{"compound": "Ba3V2O8", "space_group": "R-3m", "system": "H_O center (5-fold site), 1-in-16 replacement", "method": "DFT-PBEsol", "substitution energy [eV]": 4.88}
{"compound": "chalcopyrite CuAlSe2", "space_group": "I-42d", "system": "Br_Se center, 1-in-16 replacement", "method": "SevenNet-0 (machine-learned potential)", "substitution energy [eV]": 0.47}
{"compound": "BeZn4Te5", "space_group": "R3m", "system": "Li_Zn center (site 3 of 4), 1-in-16 replacement", "method": "r²SCAN+D3(BJ)", "substitution energy [eV]": -0.03}
{"compound": "Al8AsSb7", "space_group": "P3m1", "system": "P_Sb center (site 2 of 7), 1-in-21 replacement", "method": "DFT-r2SCAN", "substitution energy [eV]": -0.67}
{"compound": "Ir3Pt", "space_group": "P4/mmm", "system": "Ni substituting for Pt, 1 in 8", "method": "optB88-vdW", "remark": "doubtful: it includes the strain energy of another functional's geometry", "substitution energy [eV]": -0.04}
{"compound": "Ti11Sb5", "space_group": "C2", "system": "Bi substituting for Sb (site 1 of 2), 1 in 10", "method": "DFT-PBEsol", "substitution energy [eV]": 1.18}
{"compound": "Mo3Te4", "space_group": "R-3", "system": "Br_Te center (3-fold site), 1-in-16 replacement", "method": "DFT (LDA)", "remark": "doubtful: it includes the strain energy of another functional's geometry", "substitution energy [eV]": -1.20}
{"compound": "MgO", "system": "Na_Mg center, 1-in-16 replacement", "method": "DFT (LDA)", "substitution energy [eV]": 4.77}
{"compound": "Zr4MnRh3", "space_group": "P4/mmm", "system": "Hf_Zr center (8-fold site), 1-in-16 replacement", "method": "DFT-HSE06", "substitution energy [eV]": -0.18}
{"compound": "Mg6Si2N", "space_group": "Fm-3m", "system": "Co_Mg center, 1-in-48 replacement", "method": "DFT-PBEsol", "substitution energy [eV]": 1.17}
{"compound": "Zn5SSe4", "space_group": "I-4", "system": "Te substituting for Se, 1 in 16", "method": "PET-OMAD-S (machine-learned potential)", "substitution energy [eV]": 0.71}
{"compound": "MgCu2SiSe4", "space_group": "Pmn2_1", "system": "C_Si center, 1-in-4 replacement", "method": "r²SCAN+SOC", "remark": "doubtful: it includes the strain energy of another functional's geometry", "substitution energy [eV]": 4.11}